Calculated properties

crystal & symmetry & system & functional & specific surface energy [J m-2] \\
\hline
(101) Y$_2$Ru$_2$In surface & Immm, no. 71 & terminated by a half layer of In over Y & DFT-r2SCAN & 1.5 \\
MgCdZn2Se4 & I-42m & (102) surface, ending in MgCdZn2Se4 over MgCdZn2Se4 & r2SCAN+rVV10 & 0.5 \\
(10$\bar{1}$4) K$_4$HgAs$_2$ surface & R$\bar{3}$m, no. 166 & terminated by K over As & r2SCAN+rVV10 & 0.3 \\
(01$\bar{1}$2) rhombohedral GaF$_3$ surface & - & terminated by a half layer of F over F and Ga & DFT-r2SCAN & 0.8 \\
(001) BaZn$_2$Si$_2$ surface & I4/mmm, no. 139 & terminated by a half layer of Ba over Si & DFT-r2SCAN & 1.0 \\
(130) BaDyCuTe$_3$ surface & Cmcm, no. 63 & terminated by Cu over Ba & r2SCAN+rVV10 & 0.5 \\
NaAuO2 & Cmcm & (100) surface, ending in NaAuO2 over NaAuO2 & DFT-r2SCAN & 0.3 \\
(10$\bar{1}$4) NiPt$_2$Ag surface & R$\bar{3}$m, no. 166 & terminated by NiPt$_2$Ag over NiPt$_2$Ag & DFT-r2SCAN & 1.5 \\
Mo3N2 & R-3m & (10-11) surface, ending in N over Mo & DFT-r2SCAN & 2.6 \\
YbIrIn5 & P4/mmm & (100) surface, ending in half a plane of In over YbIrIn2 & DFT-r2SCAN & 1.0 \\
Ca3Ir(CN)3 & P63/m & (10-10) surface, ending in N over Ca & DFT-r2SCAN & 0.6 \\
(001) CaSeO$_4$ surface & I4$_1$/a, no. 88 & terminated by 2 O over CaSe & DFT-r2SCAN & 0.5 \\
(100) LuCoC$_2$ surface & Amm2, no. 38 & terminated by a half layer of Lu over CoC$_2$ & DFT-r2SCAN & 2.1 \\
(110) PbSe$_2$ surface & I4/mcm, no. 140 & terminated by a half layer of Pb over Se & r2SCAN+rVV10 & 0.5 \\
BaCu2Te2 & Pnma & (001) surface, ending in Ba over Te & r2SCAN+rVV10 & 0.7 \\
(01$\bar{1}$5) AuGaO$_2$ surface & R$\bar{3}$m, no. 166 & terminated by a half layer of Au over O & DFT-r2SCAN & 1.1 \\